Relaxed structures from a DFT study of a Ge vacancy near the interface of Al2O3 on Ge(001)

They can include metastable forms and reference structures, such as a clean host or a free molecule. Learned potentials proposed many of the starting structures, and made any amorphous part.

A periodic cell (Al104Ge191H8O180, charge -2), relaxed in HSE06:
483
Lattice="11.3521 11.3521 0 -11.3521 11.3521 0 0.9681 0.4424 29.8057" pbc="T T T"
O 8.537 8.744 0.078
O -2.824 8.757 0.069
Ge -6.335 10.56 0.445
Ge 5.001 10.565 0.452
Ge -9.292 13.309 0.527
Ge 2.061 13.314 0.524
Ge -6.968 15.586 0.487
Ge 4.388 15.595 0.475
Ge -3.871 12.775 0.69
Ge 7.462 12.782 0.679
Ge -0.755 16.232 0.748
Ge -0.757 4.88 0.754
Ge 1.072 6.555 0.816
Ge -3.883 7.461 0.805
Ge 7.47 7.458 0.829
Ge 1.078 17.909 0.804
Ge -1.478 9.716 0.859
Ge -1.468 21.066 0.861
Ge 0.31 3.044 1.941
Ge -8.01 11.653 1.903
Ge 3.333 11.663 1.917
Ge -5.375 14.293 1.92
Ge 5.971 14.302 1.924
Ge 0.307 14.392 1.936
Ge 3.074 5.753 1.962
Ge -5.508 8.799 1.992
Ge 5.838 8.807 1.996
Ge 3.078 17.108 1.957
Ge -2.512 5.864 2.102
Ge 0.241 8.489 2.075
Ge -2.506 17.207 2.107
Ge 0.25 19.838 2.074
Ge -2.571 11.422 2.194
Ge 8.782 11.431 2.175
Ge -9.595 10.126 3.236
Ge 1.742 10.128 3.245
Ge -6.882 7.265 3.34
Ge 4.467 7.264 3.341
Ge -1.063 1.558 3.393
Ge -4.021 4.423 3.377
Ge -1.063 12.907 3.396
Ge -4.018 15.765 3.374
Ge 1.763 4.324 3.479
Ge 7.34 10.026 3.542
Ge -6.721 12.952 3.497
Ge 4.628 12.964 3.506
Ge 1.765 15.674 3.469
Ge -1.174 7.248 3.625
Ge -4.014 10.015 3.551
Ge -1.163 18.593 3.621
Ge -2.55 2.987 4.785
Ge -5.421 5.868 4.803
Ge 5.932 5.858 4.791
Ge -8.264 8.689 4.781
Ge 3.08 8.69 4.78
Ge -10.988 11.492 4.794
Ge 0.345 11.487 4.813
Ge -2.55 14.329 4.787
Ge 0.309 5.764 4.879
Ge -5.375 11.493 4.921
Ge 5.982 11.504 4.919
Ge -8.188 14.306 4.915
Ge 3.161 14.32 4.925
Ge 0.317 17.107 4.876
Ge -2.59 8.661 4.992
Ge -2.583 20.014 4.972
Ge 4.524 10.061 6.249
Ge 1.7 18.598 6.246
Ge -1.134 4.367 6.263
Ge -4.018 7.222 6.332
Ge 1.695 7.251 6.254
Ge -6.839 10.068 6.261
Ge -1.131 10.115 6.299
Ge -9.609 12.877 6.299
Ge -3.935 12.923 6.282
Ge 1.733 12.882 6.296
Ge 7.424 12.931 6.283
Ge -1.136 15.717 6.258
Ge -6.789 15.782 6.268
Ge 4.556 15.804 6.288
Ge -4.005 18.56 6.305
Ge -1.1 21.459 6.257
Ge 0.29 2.965 7.686
Ge -2.55 5.789 7.687
Ge 3.129 5.835 7.68
Ge 0.264 8.649 7.693
Ge -5.432 8.675 7.721
Ge 5.938 8.657 7.692
Ge -8.214 11.459 7.727
Ge 3.144 11.462 7.704
Ge 8.847 11.515 7.701
Ge -5.372 14.342 7.682
Ge 0.276 14.307 7.686
Ge 5.983 14.36 7.687
Ge -2.547 17.135 7.683
Ge 3.13 17.217 7.713
Ge 0.275 19.997 7.671
Ge -2.564 11.511 7.755
Ge -1.093 1.558 9.133
Ge -3.95 4.4 9.126
Ge 1.726 4.387 9.106
Ge -1.16 7.22 9.129
Ge 4.539 7.237 9.108
Ge 1.702 10.057 9.091
Ge 7.401 10.067 9.091
Ge -6.781 12.914 9.116
Ge -1.128 12.925 9.144
Ge 4.571 12.905 9.1
Ge -3.944 15.729 9.108
Ge 1.7 15.75 9.096
Ge -1.142 18.568 9.104
Ge 1.682 21.392 9.092
Ge -6.843 7.301 9.167
Ge -4.058 10.107 9.19
Ge 3.085 2.9 10.542
Ge 0.302 5.805 10.541
Ge 5.982 5.811 10.483
Ge -2.602 8.643 10.545
Ge 3.093 8.636 10.507
Ge 8.804 8.645 10.539
Ge -10.975 11.53 10.522
Ge 0.316 11.492 10.506
Ge 6.014 11.509 10.533
Ge 3.114 14.3 10.514
Ge 8.814 14.314 10.531
Ge 0.291 17.157 10.545
Ge 5.983 17.212 10.497
Ge -2.572 14.305 10.569
Ge 3.097 20.089 10.599
Ge -5.502 11.506 10.697
Ge -6.749 15.687 11.837
Ge 4.569 15.759 11.842
Ge -1.057 4.297 11.945
Ge 7.364 7.201 11.948
Ge -1.127 10.093 11.871
Ge 4.52 10.073 11.862
Ge 10.291 10.091 11.859
Ge -4.073 7.291 12.015
Ge 1.705 7.251 11.983
Ge 1.707 12.875 11.986
Ge 7.451 12.894 12.001
Ge -1.122 15.711 11.952
Ge 1.677 18.622 11.959
Ge -9.348 12.583 12.078
Ge -3.968 12.931 12.053
Ge -7.286 10.404 12.202
Ge 3.181 5.726 13.236
Ge -2.496 5.792 13.304
Ge 5.873 8.653 13.29
Ge -5.636 8.826 13.326
Ge 5.963 14.387 13.303
Ge 3.185 17.16 13.264
Ge 0.318 2.737 13.374
Ge 0.264 8.755 13.352
Ge 3.156 11.43 13.384
Ge -2.452 11.451 13.385
Ge 8.974 11.478 13.379
Ge 0.252 14.257 13.425
Ge -5.459 14.354 13.446
Ge -2.538 17.126 13.361
Ge 0.346 20.157 13.388
Ge -6.836 12.585 14.547
Ge 1.794 4.258 14.607
Ge 7.376 10.069 14.58
Ge -9.298 10.272 14.566
Ge 4.506 7.153 14.718
Ge -1.174 7.319 14.702
Ge -4.084 10.168 14.675
Ge 4.661 12.848 14.715
Ge 1.811 15.697 14.655
Ge -1.146 18.685 14.654
Ge -3.857 15.63 14.842
Ge 7.487 15.69 14.756
Ge 4.439 18.617 14.783
Ge 1.69 10.108 14.9
Ge -1.079 12.837 15.001
Ge 10.206 12.937 15.053
Ge 0.429 5.866 15.799
Ge 0.375 17.237 15.843
Ge 6.303 6.04 15.996
Ge -5.099 6.076 15.965
Ge -2.84 8.603 16.023
Ge 8.573 8.564 16.036
Ge 6.449 11.804 15.958
Ge -4.904 12.075 15.974
Ge -8.233 14.048 16.025
Ge 2.823 8.307 16.137
Ge 3.106 14.144 16.096
Ge -3.034 13.726 16.214
Ge 2.669 19.768 16.155
Ge 7.858 13.833 16.405
Ge -10.641 11.697 16.51
Ge 0.649 11.743 16.554
O -3.889 7.232 16.664
O 7.463 7.248 16.699
O 1.531 7.032 16.802
O 1.419 18.398 16.857
H -0.279 5.2 16.999
H -0.365 16.495 16.974
O 1.766 1.864 17.073
O 1.786 13.234 17.077
H 5.939 11.469 17.346
O -2.253 9.468 17.391
O 9.089 9.501 17.383
H -5.206 11.632 17.399
O 6.366 14.47 17.377
O -7.819 9.084 17.492
O 3.592 9.096 17.457
O -5.12 14.646 17.528
O 3.426 3.62 17.553
O 3.589 14.875 17.646
O 5.677 5.925 17.69
O 5.786 17.182 17.701
O 8.696 13.67 18.045
O -2.598 13.808 17.956
O 0.465 22.221 18.007
O 0.353 10.989 18.072
O -4.894 9.128 18.169
O 6.47 9.166 18.217
Al -6.352 15.64 18.195
Al 5.241 15.576 18.392
Al 1.827 3.134 18.524
Al -4.76 7.336 18.526
Al 6.593 7.364 18.536
Al 0.993 6.744 18.565
Al 1.856 14.492 18.576
Al 0.981 18.073 18.603
Al -6.585 9.159 18.669
Al 4.775 9.166 18.687
O 1.701 5.095 18.832
O 1.703 16.419 18.802
Al -4.337 13.823 18.904
O 0.058 3.059 18.957
Al -3.018 9.342 18.983
Al 8.368 9.354 18.991
Al 7.045 13.742 18.989
O 0.087 14.386 18.98
O 1.254 8.313 19.162
O 5.8 12.587 19.21
O -0.594 6.186 19.322
O -5.584 12.671 19.271
O -0.613 17.529 19.331
O 1.284 19.607 19.271
O -3.222 7.55 19.383
Al 0.337 9.766 19.371
O -3.217 18.921 19.39
Al 0.379 21.077 19.368
Al -1.473 13.558 19.508
Al 9.868 13.576 19.521
O -6.294 7.666 19.57
O 5.06 7.679 19.585
O 6.591 15.283 19.718
O 4.463 4.689 19.798
O -1.291 9.14 19.831
O 4.364 16.122 19.826
O -1.271 20.486 19.821
O -6.899 10.388 19.901
O 4.457 10.38 19.927
Al -0.12 4.567 20.024
Al -0.181 15.897 20.031
O -3.674 10.595 20.055
O 7.73 10.64 20.051
O -3.15 13.106 20.134
O -4.426 15.169 20.104
O 2.506 2.991 20.185
Al -5.332 11.297 20.201
Al 6.04 11.254 20.208
O 2.509 14.349 20.229
Al 2.763 4.879 20.318
Al -1.563 7.414 20.309
O 8.119 13.236 20.343
Al 2.704 16.264 20.332
Al -1.572 18.761 20.331
O 10.273 12.045 20.53
O -1.036 12.019 20.561
O -1.614 15.06 20.629
O -1.566 3.728 20.671
O 1.379 10.666 20.688
O 1.363 22.032 20.679
O 2.987 6.527 21.069
Al -8.247 10.468 21.068
Al 3.108 10.457 21.089
Al 5.622 15.771 21.126
O 2.963 17.896 21.113
Al -5.691 15.76 21.172
O 1.092 4.917 21.284
Al 4.54 7.49 21.272
Al -2.774 11.678 21.269
Al 8.558 11.654 21.341
Al -3.178 14.55 21.342
O 1.05 16.302 21.263
Al 4.528 18.834 21.256
Al 0.304 11.769 21.647
Al 11.627 11.776 21.63
Al 8.429 14.463 21.603
O 5.632 6.112 21.699
O -0.165 7.334 21.704
O 5.667 17.467 21.688
O -0.208 18.698 21.724
O -2.567 6.98 21.811
O -2.594 18.314 21.826
Al 2.717 2.388 21.855
Al 1.417 6.563 21.909
Al 2.738 13.729 21.872
Al 1.381 17.945 21.915
O -7.832 8.985 21.994
O 3.516 8.969 22.007
O -5.144 11.471 21.987
O 6.266 11.492 21.983
O -7.921 11.999 22.007
O 3.459 11.989 22.011
O -5.114 8.499 22.113
O 6.243 8.47 22.135
O 4.583 14.636 22.06
O -6.826 14.685 22.061
O 0.963 1.883 22.302
Al 7.063 6.918 22.312
Al -4.272 6.977 22.269
O 0.993 13.223 22.324
O 7.281 15.56 22.321
O -2.739 13.102 22.433
O -4.078 15.633 22.448
O -2.846 10.365 22.642
O 8.829 13.009 22.563
O 8.501 10.325 22.67
Al -1.299 7.104 23.039
Al 6.763 9.843 23.106
Al -4.596 9.892 23.06
O 11.274 10.875 23.139
Al -6.474 11.93 23.061
Al 4.916 11.936 23.052
Al -1.333 18.429 23.06
O -0.066 10.882 23.152
O 2.561 3.232 23.495
O 2.586 14.59 23.493
O 1.729 6.671 23.572
O 1.679 18.031 23.581
Al -7.494 9.054 23.75
Al 3.855 9.058 23.764
Al -7.071 14.815 23.81
Al 4.308 14.796 23.804
O -3.96 6.433 23.939
Al -1.602 10.264 23.938
O -6.25 10.366 23.884
O 5.112 10.364 23.86
Al 0.889 2.679 24.032
Al 9.762 10.233 23.955
Al 0.894 14.029 24.033
O -3.98 17.799 24
Al -2.54 13.212 24.133
Al 7.118 15.933 24.078
O -0.966 5.79 24.222
O -1.341 8.465 24.152
Al -4.249 15.932 24.16
O -0.995 17.121 24.247
O -1.354 19.793 24.175
O -6.539 13.179 24.293
O 4.835 13.163 24.304
Al 8.871 13.175 24.277
O -1.054 2.886 24.405
O 4.421 7.597 24.415
O -1.08 14.221 24.37
O 4.418 18.931 24.383
O 7.375 14.102 24.537
O 5.31 16.112 24.517
Al 1.044 22.25 24.546
O -8.768 10.007 24.627
O 2.588 10.014 24.64
Al 1.046 10.909 24.561
O -3.998 14.094 24.616
O -6.074 16.119 24.556
Al 0.778 5.921 24.715
Al 0.749 17.257 24.725
O -4.21 9.123 24.805
O 7.134 9.123 24.846
O -2.33 11.616 24.926
O 1.306 1.221 25.037
O 9.034 11.552 24.977
O 1.316 12.582 25.052
O 0.854 4.234 25.173
O 0.855 15.566 25.167
Al -3.721 7.475 25.347
Al -1.404 4.39 25.372
Al 7.63 7.478 25.394
Al -1.438 15.704 25.367
Al 4.898 17.679 25.43
Al 4.897 6.338 25.454
O -3.185 4.692 25.643
O -0.137 10.062 25.576
O -0.136 21.407 25.572
O -3.204 16.04 25.708
Al -0.64 8.257 25.917
Al -0.643 19.6 25.933
Al -6.183 12.823 26.033
Al 5.178 12.81 26.047
O 0.67 6.986 26.125
O -4.779 11.735 26.143
O 0.66 18.328 26.134
Al -4.939 9.984 26.229
O 6.583 11.722 26.17
Al 6.413 9.971 26.276
Al -8.106 10.146 26.347
Al 7.313 14.573 26.289
O -2.315 7.642 26.381
Al 3.242 10.143 26.365
O -7.64 11.934 26.442
Al -4.056 14.561 26.357
O -2.314 18.992 26.418
O -5.013 6.877 26.453
O 6.329 6.894 26.492
O 3.718 11.932 26.457
O 2.743 3.094 26.659
O 3.764 5.875 26.735
Al -2.954 11.694 26.672
Al 8.401 11.659 26.706
Al -9.243 12.787 26.735
O 2.756 14.447 26.666
O 3.765 17.223 26.716
Al 2.117 12.79 26.754
O -5.715 14.319 26.826
O 5.682 14.308 26.802
Al 0.903 3.831 26.949
O -6.473 9.606 26.932
O 8.528 13.48 26.858
Al 0.896 15.174 26.945
O -0.908 4.045 27.036
O 2.756 8.505 26.969
O 4.872 9.609 26.963
O -2.883 13.482 27.006
O -0.914 15.367 27.024
O 2.757 19.859 26.953
O -9.664 10.971 27.212
O 1.691 10.967 27.219
Al 2.14 6.831 27.269
O -3.436 9.975 27.279
O 7.91 9.959 27.325
Al 2.137 18.19 27.257
Al -0.091 10.562 27.417
Al -0.09 21.917 27.422
O 0.572 2.157 27.469
O -1.362 11.736 27.522
O 0.586 13.51 27.496
Al 3.449 4.341 27.615
O -0.655 8.9 27.636
O 9.978 11.73 27.567
Al 3.427 15.71 27.62
O -0.646 20.256 27.645
Al 10.131 13.618 27.746
Al -1.22 13.605 27.768
O 1.749 16.443 27.846
O 1.761 5.085 27.857
Al -2.387 8.675 27.908
Al 8.978 8.666 27.945
Al -4.963 6.829 28.262
Al 6.381 6.834 28.295
Al 3.866 8.616 28.439
Al 3.878 19.97 28.415
O -3.36 7.481 28.881
H -5.793 10.509 28.893
H 5.528 10.522 28.903
O -5.122 16.556 28.896
O 6.238 16.556 28.883
O -3.363 18.825 28.91
O 2.532 7.324 28.975
O -6.111 7.793 29.045
Al -9.222 11.043 28.978
Al 2.121 11.042 28.988
O -8.772 12.718 29.003
O 2.596 12.711 29.004
O 2.541 18.675 28.963
O 5.233 7.8 29.079
H -0.365 5.035 29.185
H -0.366 16.384 29.181
O 0.404 10.787 29.286
O 0.418 22.132 29.289
O 3.948 3.768 29.37
O -8.056 9.927 29.429
O -1.715 13.912 29.449
O 9.564 13.942 29.396
O 3.946 15.13 29.363
O 3.278 9.923 29.453
O -4.051 12.099 29.716
O 7.279 12.108 29.707

A periodic cell (Al104Ge191H8O180, charge -3, net moment 1 μB), relaxed in HSE06:
483
Lattice="11.3521 11.3521 0 -11.3521 11.3521 0 0.9681 0.4424 29.8057" pbc="T T T"
O 8.536 8.749 0.074
O -2.822 8.758 0.066
Ge -6.334 10.562 0.449
Ge 5.008 10.567 0.45
Ge -9.292 13.311 0.528
Ge 2.062 13.316 0.522
Ge -6.967 15.588 0.487
Ge 4.389 15.597 0.475
Ge -3.871 12.777 0.691
Ge 7.466 12.784 0.68
Ge -0.754 16.236 0.748
Ge -0.755 4.881 0.755
Ge 1.074 6.557 0.816
Ge -3.882 7.463 0.806
Ge 7.471 7.462 0.829
Ge 1.079 17.913 0.804
Ge -1.476 9.718 0.86
Ge -1.468 21.069 0.862
Ge 0.311 3.045 1.943
Ge -8.01 11.656 1.906
Ge 3.337 11.664 1.911
Ge -5.375 14.296 1.922
Ge 5.972 14.303 1.923
Ge 0.308 14.395 1.934
Ge 3.075 5.755 1.964
Ge -5.506 8.802 1.995
Ge 5.841 8.811 1.998
Ge 3.078 17.11 1.957
Ge -2.511 5.865 2.102
Ge 0.243 8.491 2.076
Ge -2.505 17.212 2.107
Ge 0.25 19.842 2.075
Ge -2.57 11.424 2.195
Ge 8.784 11.434 2.178
Ge -9.596 10.13 3.24
Ge 1.748 10.132 3.241
Ge -6.882 7.267 3.342
Ge 4.469 7.268 3.342
Ge -1.062 1.561 3.397
Ge -4.02 4.424 3.377
Ge -1.061 12.912 3.396
Ge -4.018 15.77 3.374
Ge 1.764 4.326 3.482
Ge 7.343 10.029 3.546
Ge -6.72 12.956 3.5
Ge 4.629 12.964 3.503
Ge 1.764 15.677 3.47
Ge -1.172 7.249 3.625
Ge -4.012 10.018 3.554
Ge -1.164 18.597 3.622
Ge -2.55 2.989 4.789
Ge -5.419 5.869 4.801
Ge 5.933 5.863 4.794
Ge -8.264 8.694 4.784
Ge 3.08 8.693 4.781
Ge -10.987 11.496 4.8
Ge 0.354 11.492 4.805
Ge -2.551 14.335 4.788
Ge 0.309 5.764 4.882
Ge -5.375 11.496 4.924
Ge 5.983 11.506 4.921
Ge -8.188 14.309 4.92
Ge 3.163 14.321 4.922
Ge 0.317 17.113 4.878
Ge -2.587 8.662 4.991
Ge -2.58 20.019 4.978
Ge -1.134 4.367 6.269
Ge -4.017 7.222 6.329
Ge 1.696 7.252 6.255
Ge -6.839 10.073 6.266
Ge -1.117 10.118 6.285
Ge 4.524 10.064 6.252
Ge -9.608 12.88 6.307
Ge -3.934 12.93 6.282
Ge 1.734 12.887 6.297
Ge 7.424 12.933 6.288
Ge -1.137 15.723 6.26
Ge -6.788 15.787 6.27
Ge 4.554 15.803 6.283
Ge -4.004 18.565 6.31
Ge 1.697 18.605 6.251
Ge -1.098 21.464 6.266
Ge 0.287 2.964 7.696
Ge -2.552 5.79 7.69
Ge 3.125 5.832 7.685
Ge -5.429 8.675 7.718
Ge 0.265 8.65 7.691
Ge 5.938 8.662 7.699
Ge -8.213 11.463 7.737
Ge -2.546 11.512 7.734
Ge 3.144 11.467 7.706
Ge 8.848 11.521 7.711
Ge -5.378 14.344 7.687
Ge 0.278 14.318 7.689
Ge 5.981 14.365 7.688
Ge -2.546 17.143 7.691
Ge 3.133 17.219 7.707
Ge 0.281 20.009 7.684
Ge -3.954 4.401 9.13
Ge 1.728 4.381 9.118
Ge -1.157 7.221 9.129
Ge 4.536 7.237 9.109
Ge 1.702 10.058 9.09
Ge 7.4 10.073 9.1
Ge -6.78 12.915 9.129
Ge -1.127 12.928 9.138
Ge 4.569 12.911 9.104
Ge -3.945 15.731 9.11
Ge 1.697 15.765 9.099
Ge -1.141 18.579 9.114
Ge 1.687 21.402 9.114
Ge -1.093 1.558 9.15
Ge -6.848 7.303 9.161
Ge -4.027 10.11 9.159
Ge 0.293 5.799 10.545
Ge 5.976 5.809 10.486
Ge -5.371 5.87 10.493
Ge -2.603 8.643 10.538
Ge 3.09 8.635 10.509
Ge -10.973 11.539 10.55
Ge 0.316 11.496 10.502
Ge 6.014 11.519 10.542
Ge 3.11 14.312 10.513
Ge 8.809 14.321 10.54
Ge 3.067 2.881 10.568
Ge 8.803 8.654 10.555
Ge -8.224 8.752 10.605
Ge -2.566 14.311 10.568
Ge 0.302 17.184 10.56
Ge -5.463 11.487 10.66
Ge -6.758 15.682 11.838
Ge 4.562 15.772 11.839
Ge -1.128 10.094 11.866
Ge 4.517 10.075 11.862
Ge 10.283 10.103 11.885
Ge -1.118 15.721 11.949
Ge -1.078 4.315 11.963
Ge 1.699 7.248 11.982
Ge 7.358 7.201 11.95
Ge -4.076 7.3 12.015
Ge -3.965 12.928 12.039
Ge 1.705 12.88 11.983
Ge 7.45 12.902 12.017
Ge 1.685 18.661 11.978
Ge -9.375 12.59 12.15
Ge -7.223 10.439 12.173
Ge 3.168 5.715 13.239
Ge -2.529 5.796 13.306
Ge 5.867 8.653 13.293
Ge -5.635 8.834 13.303
Ge 0.258 8.753 13.35
Ge 5.956 14.407 13.302
Ge 3.183 17.176 13.266
Ge 0.263 2.748 13.391
Ge 3.155 11.437 13.382
Ge -2.452 11.453 13.379
Ge 8.964 11.485 13.409
Ge -5.472 14.334 13.438
Ge 0.251 14.264 13.423
Ge -2.547 17.12 13.361
Ge 0.34 20.182 13.426
Ge -6.864 12.558 14.53
Ge 1.773 4.249 14.609
Ge 7.353 10.075 14.594
Ge -1.161 18.683 14.648
Ge 4.495 7.15 14.711
Ge -1.186 7.316 14.695
Ge -4.084 10.165 14.665
Ge -9.338 10.307 14.655
Ge 4.663 12.858 14.706
Ge 1.809 15.705 14.652
Ge -3.872 15.62 14.832
Ge 7.472 15.689 14.778
Ge 4.439 18.636 14.781
Ge 1.687 10.109 14.893
Ge -1.082 12.838 14.996
Ge 10.183 12.919 15.12
Ge 0.423 5.872 15.796
Ge 0.367 17.242 15.84
Ge 6.289 6.033 15.988
Ge -5.113 6.08 15.96
Ge -2.842 8.604 16.02
Ge 8.559 8.558 16.032
Ge 6.451 11.837 15.963
Ge -4.917 12.07 15.958
Ge -8.258 14.026 16.022
Ge 2.821 8.31 16.134
Ge 3.105 14.146 16.085
Ge -3.043 13.72 16.207
Ge 2.673 19.782 16.155
Ge 7.959 13.806 16.361
Ge -10.668 11.652 16.51
Ge 0.647 11.741 16.548
O -3.899 7.239 16.665
O 7.451 7.236 16.699
O 1.525 7.042 16.8
O 1.416 18.397 16.854
H -0.288 5.22 17.003
H -0.367 16.494 16.972
O 1.749 1.854 17.073
O 1.785 13.23 17.069
H 5.908 11.469 17.331
O -2.253 9.466 17.391
O 9.088 9.477 17.388
H -5.211 11.62 17.383
O 6.393 14.473 17.37
O 3.416 3.606 17.549
O -7.816 9.08 17.503
O 3.587 9.094 17.46
O -5.124 14.644 17.529
O 3.587 14.871 17.639
O 5.659 5.919 17.681
O 5.783 17.184 17.701
O -2.602 13.805 17.951
O 0.353 10.985 18.068
O 8.716 13.662 18.051
O 0.4 22.258 18.052
O -4.888 9.133 18.178
O 6.47 9.159 18.215
Al -6.367 15.632 18.184
Al 5.262 15.563 18.377
Al 1.821 3.115 18.517
Al -4.756 7.333 18.515
Al 6.588 7.353 18.526
Al 0.988 6.741 18.559
Al 1.861 14.484 18.564
Al 0.976 18.076 18.596
Al -6.58 9.16 18.672
Al 4.777 9.165 18.683
O 1.699 5.095 18.827
O 1.695 16.416 18.802
Al -4.337 13.824 18.902
O 0.06 3.055 18.965
Al -3.023 9.341 18.98
Al 8.358 9.343 18.991
Al 7.055 13.742 18.959
O 0.091 14.378 18.971
O 1.249 8.307 19.167
O 5.797 12.599 19.213
O -0.598 6.183 19.323
O -5.584 12.675 19.278
O -0.614 17.525 19.33
O 1.268 19.612 19.267
O -3.222 7.548 19.383
Al 0.335 9.763 19.366
O -3.227 18.907 19.392
Al 0.359 21.081 19.372
Al -1.472 13.557 19.499
Al 9.872 13.565 19.517
O -6.289 7.665 19.57
O 5.056 7.676 19.581
O 6.61 15.279 19.725
O 4.46 4.683 19.793
O -1.293 9.139 19.832
O 4.372 16.111 19.813
O -1.286 20.479 19.835
O -6.896 10.387 19.906
O 4.458 10.38 19.923
Al -0.126 4.562 20.023
Al -0.169 15.892 20.02
O -3.672 10.596 20.057
O 7.723 10.633 20.051
O -3.146 13.107 20.131
O -4.42 15.17 20.105
O 2.506 2.987 20.183
Al -5.331 11.297 20.201
Al 6.039 11.263 20.203
O 2.511 14.343 20.221
Al 2.758 4.875 20.307
Al -1.566 7.412 20.305
O 8.116 13.222 20.333
Al 2.711 16.258 20.32
Al -1.578 18.752 20.328
O 10.272 12.04 20.542
O -1.034 12.018 20.558
O -1.606 15.059 20.622
O -1.572 3.723 20.668
O 1.38 10.664 20.685
O 1.362 22.025 20.689
O 2.987 6.521 21.068
Al -8.248 10.463 21.067
Al 3.109 10.455 21.084
Al 5.624 15.767 21.117
O 2.964 17.89 21.104
Al -5.693 15.757 21.162
Al 4.526 18.828 21.249
O 1.089 4.913 21.281
Al 4.539 7.485 21.266
Al -2.769 11.68 21.264
Al 8.56 11.653 21.333
Al -3.17 14.553 21.337
O 1.056 16.29 21.262
Al 0.306 11.767 21.642
Al 11.629 11.772 21.633
Al 8.41 14.461 21.581
O 5.63 6.106 21.697
O -0.166 7.333 21.704
O 5.663 17.463 21.687
O -0.205 18.687 21.725
O -2.568 6.977 21.81
O -2.594 18.312 21.829
Al 2.718 2.385 21.851
Al 1.416 6.559 21.904
Al 2.738 13.73 21.866
Al 1.383 17.932 21.91
O -7.831 8.979 21.994
O 3.516 8.967 22.004
O -5.142 11.47 21.989
O 6.259 11.484 21.983
O -7.921 11.995 22.008
O 3.456 11.986 22.01
O -5.11 8.497 22.115
O 6.24 8.464 22.137
O 4.578 14.638 22.056
O -6.817 14.677 22.059
O 0.966 1.88 22.305
Al 7.062 6.911 22.309
Al -4.274 6.973 22.266
O 0.993 13.222 22.321
O 7.276 15.557 22.324
O -2.734 13.102 22.43
O -4.063 15.638 22.448
O -2.844 10.366 22.641
O 8.814 13.013 22.556
O 8.499 10.326 22.669
Al -1.299 7.102 23.036
Al 6.76 9.844 23.097
Al -4.594 9.892 23.057
O -0.065 10.881 23.149
O 11.272 10.876 23.143
Al -6.474 11.928 23.06
Al 4.911 11.932 23.051
Al -1.332 18.429 23.059
O 2.565 3.231 23.491
O 2.585 14.588 23.492
O 1.728 6.668 23.568
O 1.687 18.02 23.577
Al -7.492 9.052 23.748
Al 3.854 9.054 23.76
Al -7.067 14.813 23.805
Al 4.307 14.796 23.799
O -3.961 6.431 23.939
Al -1.601 10.263 23.934
O -6.25 10.365 23.885
O 5.11 10.361 23.863
Al 0.892 2.677 24.029
Al 9.759 10.234 23.953
Al 0.894 14.027 24.029
O -3.984 17.799 24.001
Al -2.539 13.211 24.129
Al 7.117 15.93 24.077
O -0.967 5.789 24.222
O -1.341 8.464 24.15
Al -4.245 15.931 24.157
O -0.993 17.122 24.248
O -1.352 19.794 24.174
O -6.538 13.176 24.294
O 4.835 13.163 24.3
Al 8.869 13.176 24.266
O -1.054 2.883 24.404
O 4.418 7.595 24.416
O -1.078 14.219 24.369
O 4.419 18.931 24.387
O 7.375 14.1 24.543
O 5.309 16.11 24.517
Al 1.045 22.25 24.547
O -8.768 10.006 24.626
O 2.588 10.013 24.637
Al 1.047 10.908 24.558
O -3.997 14.091 24.614
O -6.071 16.116 24.554
Al 0.778 5.92 24.712
Al 0.751 17.257 24.722
O -4.208 9.123 24.804
O 7.134 9.125 24.843
O -2.328 11.615 24.924
O 1.309 1.221 25.038
O 9.034 11.556 24.976
O 1.315 12.581 25.051
O 0.856 4.232 25.17
O 0.853 15.565 25.166
Al -3.72 7.474 25.345
Al -1.405 4.387 25.37
Al 7.629 7.48 25.392
Al -1.434 15.703 25.366
Al 4.9 17.677 25.43
Al 4.899 6.335 25.453
O -3.186 4.691 25.643
O -0.136 10.061 25.574
O -0.134 21.407 25.574
O -3.201 16.037 25.705
Al -0.64 8.256 25.914
Al -0.642 19.601 25.932
Al -6.181 12.822 26.032
Al 5.178 12.812 26.043
O 0.671 6.985 26.122
O -4.777 11.734 26.141
O 0.663 18.33 26.131
Al -4.937 9.983 26.227
O 6.582 11.724 26.167
Al 6.413 9.974 26.271
Al -8.104 10.145 26.345
Al 7.313 14.572 26.292
O -2.315 7.641 26.381
Al 3.243 10.143 26.361
O -7.638 11.934 26.442
Al -4.053 14.559 26.354
O -2.314 18.994 26.416
O -5.011 6.876 26.453
O 6.33 6.894 26.491
O 3.719 11.933 26.453
O 2.744 3.094 26.659
O 3.766 5.874 26.734
Al -2.952 11.693 26.669
Al 8.401 11.663 26.706
Al -9.241 12.787 26.736
O 2.755 14.447 26.664
O 3.766 17.222 26.716
Al 2.118 12.789 26.752
O -5.711 14.317 26.825
O 5.679 14.31 26.801
Al 0.904 3.83 26.945
O -6.472 9.606 26.931
O 8.522 13.481 26.872
Al 0.896 15.173 26.944
O -0.907 4.044 27.032
O 2.757 8.505 26.965
O 4.873 9.61 26.959
O -2.881 13.48 27.004
O -0.913 15.366 27.024
O 2.759 19.859 26.951
O -9.662 10.971 27.211
O 1.693 10.967 27.217
Al 2.141 6.831 27.267
O -3.434 9.975 27.277
O 7.911 9.962 27.321
Al 2.138 18.189 27.256
Al -0.089 10.561 27.416
Al -0.088 21.917 27.423
O 0.573 2.157 27.469
O -1.36 11.735 27.52
O 0.586 13.509 27.494
Al 3.448 4.342 27.616
O -0.653 8.899 27.634
O 9.981 11.731 27.564
Al 3.428 15.709 27.619
O -0.646 20.255 27.645
Al 10.132 13.618 27.747
Al -1.219 13.604 27.768
O 1.75 16.443 27.843
O 1.761 5.086 27.853
Al -2.385 8.675 27.908
Al 8.978 8.669 27.945
Al -4.961 6.828 28.261
Al 6.383 6.835 28.293
Al 3.867 8.616 28.436
Al 3.878 19.97 28.413
O -3.36 7.482 28.881
H -5.791 10.512 28.897
H 5.536 10.519 28.902
O -5.119 16.557 28.896
O 6.242 16.557 28.883
O -3.362 18.828 28.909
O 2.532 7.325 28.973
O -6.111 7.792 29.042
Al -9.22 11.044 28.978
Al 2.122 11.044 28.986
O -8.771 12.719 29.003
O 2.597 12.712 29.001
O 2.54 18.677 28.961
O 5.234 7.8 29.074
H -0.36 5.036 29.186
H -0.364 16.391 29.181
O 0.406 10.787 29.284
O 0.419 22.133 29.288
O 3.948 3.771 29.368
O -8.055 9.927 29.426
O 3.28 9.924 29.448
O -1.715 13.912 29.447
O 9.573 13.942 29.4
O 3.947 15.132 29.359
O -4.05 12.101 29.717
O 7.287 12.109 29.702
